Computed values

Crystal, Symmetry, Functional, CIELAB lightness, a*, Colour coordinate b*, C*
Ba3Cu2Sn7, Cmmm, r2SCAN, 81, 0.00, 6, 6
PdVS2, R3m, r2SCAN, 72, 1, -5, 5
La5MgAl4, P4/mmm, r2SCAN, 81, 1, -7, 7
NbNi12Sn3, P4/mmm, r2SCAN, 82, 3, 5, 6